Calculations on a surface Ru atom (bonded to O and 9 Ru, and to 2 C and Ru of the adsorbate; 1.0 Å below the adsorbate-free surface's top heavy atom; one of 3 alike) beside intact adsorbed tricarbonyl(2,3-dimethylbutadiene)ruthenium on Ru(0001)-(2×2) with 0.25 ML of O in hcp sites (coverage 0.99 per nm²) with r2SCAN+rVV10 (remark: at best metastable, as a reacted form is lower) yield a ruthenium–oxygen bond length of 2.04 Å, a minimum Ru–Ru bond length of 2.69 Å, a largest bond length d(Ru–Ru) of 2.81 Å, a d_min(Ru_surf–C_ads) of 2.22 Å, a max. Ru-C bond length (substrate-adsorbate) of 2.27 Å and a Ru–Ru_ads bond length of 2.72 Å.